amorphous In-Ga-Zn oxide (In:Ga:Zn = 10:1:1), O atom (bonded to 4 In; 3.42 Å from the defect) at interstitial H (charge -1; as H on metal; nearest metals In at 1.9 Å, In at 2.0 Å, Zn at 2.5 Å, In at 3.0 Å and In at 3.6 Å) by r2SCAN meta-GGA (remark: such values missed their lab check; a learned potential made the glass; usually not the lowest form at this charge; the sign means little, as η is near 1) → oxygen-17 quadrupolar coupling C_Q 2.66 MHz, quadrupole asymmetry parameter η 0.97
amorphous Ga-Zn mixed oxide with a molar Ga-to-Zn ratio of 1:5, O atom (bonded to 4 Zn at 1.94 to 2.02 Å), defect-free, melt-quenched sample 3 by r2SCAN meta-GGA (remark: such values missed their lab check; a learned potential made the glass) → oxygen-17 quadrupolar coupling C_Q -1.30 MHz, quadrupole asymmetry parameter η 0.61
amorphous Ga-Zn mixed oxide with a molar Ga-to-Zn ratio of 5:1, O atom (bonded to 2 Ga and 1 Zn; 2.72 Å from the defect) at two interstitial H from a split H2 (charge 0; as one H on metal and a hydroxyl; the metals nearest to either H are Ga at 1.6 Å, Ga at 2.4 Å, Ga at 2.5 Å, Zn at 2.8 Å and Ga at 3.0 Å) by HSE06 on r2SCAN geometries (remark: such values missed their lab check; a learned potential made the glass) → oxygen-17 quadrupolar coupling C_Q 5.84 MHz
amorphous In-Ga oxide (In:Ga = 1:2), O atom (bonded to 1 In and 2 Ga at 1.79 to 2.10 Å), defect-free, quenched sample 6 by HSE06 on r2SCAN geometries (remark: such values missed their lab check; a learned potential made the glass; the sign means little, as η is near 1) → oxygen-17 quadrupolar coupling C_Q 4.79 MHz
amorphous In-Zn oxide (In:Zn = 5:1), O atom (bonded to 3 In; to 4 In without the defect; 3.98 Å from the defect) at interstitial H (charge -1; as a hydroxyl; nearest metals In at 2.6 Å, In at 2.7 Å, In at 2.7 Å, In at 3.0 Å and In at 3.1 Å) by r2SCAN meta-GGA (remark: such values missed their lab check; a learned potential made the glass; it may ionize in a larger cell; metals trap two of the electrons, and in HSE06 such forms are almost never as stable as charge +1; includes a lasting rearrangement of the glass) → oxygen-17 quadrupolar coupling C_Q -2.81 MHz, quadrupole asymmetry parameter η 0.77
amorphous In-Ga mixed oxide with a molar In-to-Ga ratio of 1:5, O atom (bonded to 1 In and 2 Ga; 3.37 Å from the defect) at an O vacancy (charge +2; the missing O was bonded to 1 In and 2 Ga; nearest metals Ga at 2.5 Å, In at 2.7 Å, In at 3.4 Å, Ga at 3.6 Å and Ga at 3.7 Å) by LAK on r2SCAN geometries (remark: such values missed their lab check; a learned potential made the glass; includes a lasting rearrangement of the glass) → oxygen-17 quadrupolar coupling C_Q 4.80 MHz
amorphous phase of In-Ga-Zn-O with 1:3:2 cation stoichiometry, O atom (bonded to 1 In and 3 Zn; 3.96 Å from the defect) at interstitial H (charge +1; as a hydroxyl; nearest metals Ga at 2.4 Å, In at 2.5 Å, In at 2.5 Å, Zn at 2.7 Å and Ga at 2.9 Å) by LAK on r2SCAN geometries (remark: such values missed their lab check; a learned potential made the glass) → oxygen-17 quadrupolar coupling C_Q -2.34 MHz
amorphous In-Ga oxide (In:Ga = 3:1), O atom (bonded to 2 In and 1 Ga; 2.37 Å from the defect) at interstitial H (charge -1; as H on metal; nearest metals Ga at 1.7 Å, In at 2.0 Å, Ga at 2.6 Å, In at 3.6 Å and Ga at 3.7 Å) by r2SCAN meta-GGA (remark: such values missed their lab check; a learned potential made the glass; usually not the lowest form at this charge) → oxygen-17 quadrupolar coupling C_Q 5.84 MHz, quadrupole asymmetry parameter η 0.42